DFT results

dissociation step *RuCl2(CO)2 → *RuCl2(CO) + *CO on I/Ru(0001) with 4.9 I atoms per nm² already on the surface, 1.02 nm² cell by optB88-vdW//rev-vdW-DF2 (remark: the same calculation in rev-vdW-DF2 missed its lab check on clean surfaces' barriers; the barrier may be too low, as DFT didn't follow the whole path; it binds differently on the clean surface) => energy of the transition state less that on the clean surface, both relative to the gas 2.34 eV
reaction AlH3(N(CH3)3)* → AlH3* + N(CH3)3* on Al-terminated θ-CuAl2(001) precovered with 1.1 acac per nm², 1.83 nm² cell, acac: acetylacetonate by r2SCAN+rVV10//rev-vdW-DF2 (remark: the same calculation in rev-vdW-DF2 missed its lab check on clean surfaces' barriers; only an estimate, as no saddle converged; the clean surface's cell may differ in width) => energy of the transition state less that on the clean surface, both relative to the gas 0.31 eV
H2* dissociation to 2 H* on Mo(110) pre-covered with 8.9 Cl atoms/nm², 1.12 nm² cell by optB88-vdW//rev-vdW-DF2 (remark: the same calculation in rev-vdW-DF2 missed its lab check on clean surfaces' barriers; it binds differently on the clean surface) => energy of the transition state less that on the clean surface, both relative to the gas 0.88 eV
the reaction O2* → 2 O* on Rh(111) precovered with 3.0 CH2CHCH2 per nm², 1.01 nm² cell by rev-vdW-DF2 (remark: this method missed its lab check on clean surfaces' barriers; the clean surface's value is doubtful) => energy of the transition state less that on the clean surface, both relative to the gas -0.19 eV
surface reaction SiH2I2(ads) → SiHI2(ads) + H(ads) on Ni/Si-terminated NiSi(111) with 2.6 Si adatoms per nm², 1.16 nm² cell by rev-vdW-DF2 (remark: this method missed its lab check on clean surfaces' barriers; the clean surface's value is doubtful; DFT didn't follow the whole path; it binds differently on the clean surface) => energy of the transition state less that on the clean surface, both relative to the gas 1.26 eV
reaction H2* → 2 H* on Si-terminated CoSi2(111) precovered with 13.5 Si per nm², 1.12 nm² cell by optB88-vdW//rev-vdW-DF2 (remark: the same calculation in rev-vdW-DF2 missed its lab check on clean surfaces' barriers; the saddle has no imaginary mode on a rigid slab; the clean surface was searched harder than the layer; the clean surface's value is doubtful) => energy of the transition state less that on the clean surface, both relative to the gas 0.13 eV
reaction SiH4* + Cl* → SiH3* + HCl* on Co/Si-terminated CoSi(100) precovered with 8.5 Cl per nm², 1.17 nm² cell by RPBE//rev-vdW-DF2 (remark: the barrier may be too high, as the path starts above the reactants' lowest state; the surface itself rearranges; the layer rearranges into a higher form than its reference, and a lower one may exist; it binds differently on the clean surface) => energy of the transition state less that on the clean surface, both relative to the gas 4.55 eV
splitting of adsorbed H2 into 2 hydrogen adatoms on the (111) surface of iridium precovered with 2.5 ethylcyclopentadienyl ligands per square nanometer, 1.61 nm² cell by r2SCAN+rVV10//rev-vdW-DF2 (remark: the same calculation in rev-vdW-DF2 missed its lab check on clean surfaces' barriers; the saddle is mainly another motion than the bond's breaking; the clean surface's cell may differ in width; the clean surface's value is doubtful) => energy of the transition state less that on the clean surface, both relative to the gas 0.29 eV
decomposition of MoOCl4* to MoOCl3* + Cl* over silicon-terminated tetragonal MoSi2(112) with preadsorbed oxygen (12.1 atoms/nm²), 1.24 nm² cell by RPBE//rev-vdW-DF2 (remark: the layer has a lower arrangement that the search missed; the surface itself rearranges; may include a further rebuilding of the surface; it binds differently on the clean surface; the top lies below the separated reactants or products) => energy of the transition state less that on the clean surface, both relative to the gas 0.90 eV
the reaction Si2H6* + Br* → SiH3SiH2* + HBr* on Si-terminated C54-TiSi2(111) precovered with 8.8 Br per nm², 1.36 nm² cell by RPBE//rev-vdW-DF2 (remark: the layer has a lower arrangement that the search missed; the barrier may be too high, as the path starts above the reactants' lowest state; the surface itself rearranges; the layer rearranges into a lower form than its reference; the search may have missed a lower arrangement of the layer; may include a further rebuilding of the surface; the layer is metastable; it binds differently on the clean surface) => energy of the transition state less that on the clean surface, both relative to the gas 2.30 eV